DFT results

- monoclinic Mg2MnTiN4 [P2/m, no. 10]: r2SCAN Mn-site V_zz -1.22 ×10²¹ V/m², EFG asymmetry parameter η at the Mn site 0.83, magnitude of e²qQ/h at the Mn site 9.74 MHz, maximum manganese nuclear quadrupole resonance (NQR) frequency 2.65 MHz, Ti-site V_zz 0.64 ×10²¹ V/m², EFG asymmetry parameter η at the Ti site 0.43
- tetragonal RaCaGe [P4/nmm, no. 129]: r2SCAN Ge-site V_zz 1.75 ×10²¹ V/m², EFG asymmetry parameter η at the Ge site 0.00, magnitude of e²qQ/h at the Ge site 8.29 MHz, maximum germanium nuclear quadrupole resonance (NQR) frequency 1.38 MHz
- orthorhombic Na2CuSe2 [Cmc2_1, no. 36]: r2SCAN Cu-site V_zz 0.92 ×10²¹ V/m², EFG asymmetry parameter η at the Cu site 0.94, magnitude of e²qQ/h at the Cu site 4.90 MHz, maximum copper nuclear quadrupole resonance (NQR) frequency 2.79 MHz
- trigonal Y6MnGe2S14 [P3, no. 143]: r2SCAN Mn-site V_zz -0.31 ×10²¹ V/m², EFG asymmetry parameter η at the Mn site 0.00, magnitude of e²qQ/h at the Mn site 2.46 MHz, maximum manganese nuclear quadrupole resonance (NQR) frequency 0.738 MHz
- tetragonal Y2TiRh4As3 [P-4m2, no. 115]: r2SCAN Y-site V_zz -2.28 ×10²¹ V/m², EFG asymmetry parameter η at the Y site 0.07, Ti-site V_zz 0.37 ×10²¹ V/m², EFG asymmetry parameter η at the Ti site 0.00, magnitude of e²qQ/h at the Ti site 2.22 MHz, maximum titanium nuclear quadrupole resonance (NQR) frequency 0.475 MHz
- Ba8PdP2 [C2/m]: r2SCAN P-site V_zz 2.06 ×10²¹ V/m², EFG asymmetry parameter η at the P site 0.10
- MgGa2Cl8 [C2/c]: r²SCAN+rVV10 Mg-site V_zz -0.30 ×10²¹ V/m², EFG asymmetry parameter η at the Mg site 0.18, magnitude of e²qQ/h at the Mg site 1.42 MHz, maximum magnesium nuclear quadrupole resonance (NQR) frequency 0.423 MHz, Ga-site V_zz -5.04 ×10²¹ V/m², EFG asymmetry parameter η at the Ga site 0.47
- ZrRhZn [P-62m]: r2SCAN Zr-site V_zz -3.11 ×10²¹ V/m², EFG asymmetry parameter η at the Zr site 0.81, magnitude of e²qQ/h at the Zr site 13.2 MHz, maximum zirconium nuclear quadrupole resonance (NQR) frequency 3.61 MHz, Zn-site V_zz 2.53 ×10²¹ V/m², EFG asymmetry parameter η at the Zn site 0.02
- orthorhombic TlMnHfS3 [Cmcm, no. 63]: r2SCAN Hf-site V_zz 4.23 ×10²¹ V/m², EFG asymmetry parameter η at the Hf site 0.93, magnitude of e²qQ/h at the Hf site 345 MHz, maximum hafnium nuclear quadrupole resonance (NQR) frequency 67.1 MHz
- tetragonal Zr6CoRh [I4/mmm, no. 139]: r2SCAN Co-site V_zz -3.32 ×10²¹ V/m², EFG asymmetry parameter η at the Co site 0.00, magnitude of e²qQ/h at the Co site 33.7 MHz, maximum cobalt nuclear quadrupole resonance (NQR) frequency 7.23 MHz, Rh-site V_zz 1.75 ×10²¹ V/m², EFG asymmetry parameter η at the Rh site 0.00
- tetragonal CsMnI2Cl [P4/mmm, no. 123]: r²SCAN+U+rVV10 Cl-site V_zz 12.6 ×10²¹ V/m², EFG asymmetry parameter η at the Cl site 0.00, magnitude of e²qQ/h at the Cl site 24.9 MHz, maximum chlorine nuclear quadrupole resonance (NQR) frequency 12.5 MHz
- tetragonal SrIrPdGa2 [I-4m2, no. 119]: r2SCAN Sr-site V_zz -6.82 ×10²¹ V/m², EFG asymmetry parameter η at the Sr site 0.00, magnitude of e²qQ/h at the Sr site 50.3 MHz, maximum strontium nuclear quadrupole resonance (NQR) frequency 8.38 MHz, Pd-site V_zz 4.41 ×10²¹ V/m², EFG asymmetry parameter η at the Pd site 0.00
- EuCuSF [P4/nmm]: r2SCAN F-site V_zz 1.77 ×10²¹ V/m², EFG asymmetry parameter η at the F site 0.00
- tetragonal AgIn2Ga [P4/mmm, no. 123]: r2SCAN Ga-site V_zz -0.69 ×10²¹ V/m², EFG asymmetry parameter η at the Ga site 0.00, magnitude of e²qQ/h at the Ga site 2.85 MHz, maximum gallium nuclear quadrupole resonance (NQR) frequency 1.42 MHz
- monoclinic Sr3Co2Ga3 [C2/m, no. 12]: r2SCAN Co-site V_zz -0.99 ×10²¹ V/m², EFG asymmetry parameter η at the Co site 0.31, magnitude of e²qQ/h at the Co site 10.1 MHz, maximum cobalt nuclear quadrupole resonance (NQR) frequency 2.13 MHz
- triclinic C13H13FN2O3 [P-1, no. 2]: r²SCAN+rVV10 F-site V_zz 27.6 ×10²¹ V/m², EFG asymmetry parameter η at the F site 0.17